Computed values

cation-ordered rock-salt Li₃NbO₄ was studied in RS-DDH, where its calculated widest gap near the Fermi level equals 6.442 eV and its calculated gap between filled and empty levels equals 6.442 eV.

Within PBEsol, a neutral Ti vacancy (site 4 of 4) in CN₆Ti₇ (C2/m, #12) (42-atom cell) is found to have a density of states within about 0.4 eV of the Fermi level of 0.331 states/eV per atom.

AlGaIn₆N₈ (Pm, #6) was studied in HSE06, where its calculated widest gap near the Fermi level equals 1.147 eV and its calculated gap between filled and empty levels equals 1.147 eV.

A substitutional N impurity at the O site in a sheet of NiO₂ (1 in 24) was studied in r2SCAN (remark: doubtful), where its electron affinity equals 7.45 eV.